r2SCAN+rVV10 gives the reaction O-Zr(NMe2)3* → O-ZrH(NMe2)2* + MeN=CH2 (β-hydride elimination; following O-H* + Zr(NMe2)4 → O-Zr(NMe2)3* + HNMe2; the grafted Zr is bonded to one O and one OH of the surface) on α-cristobalite SiO2(101) with 4.9 single Si-OH groups per nm² (1.63 nm² cell) a ΔZPE‡ of -0.12 eV and a ΔE_ZPE of the reaction, with the products at infinite separation of -0.19 eV. r2SCAN+rVV10 predicts that the reaction N-H* + InMe3 → N-InMe2* + CH4 (first ligand exchange) on Si(100)-(2×1) with 0.5 ML NH2 and 0.5 ML H, one of each per dimer, every NH2 on the same side of the dimer row (1.18 nm² cell) has a zero-point energy correction to the activation energy from the adsorbed state of -0.15 eV, a zero-point vibrational contribution to the energy of the activated complex, relative to the separated reactants of -0.10 eV, a zero-point vibrational energy (ZPVE) correction to the adsorption energy of the reactant before it reacts of 0.05 eV and a zero-point energy correction to the reaction energy from the separated reactants to the separated products of 0.00 eV. r2SCAN+rVV10 gives the reaction H* + H* → H2(g) (recombinative desorption) at neighbouring atoms of two dimers in one row (Ge-H and Ge-H) on otherwise clean Si(001)-(2×1) with all first-layer atoms being Ge (2.36 nm² cell) a ΔZPE of the activation barrier, relative to the path's initial state of -0.12 eV.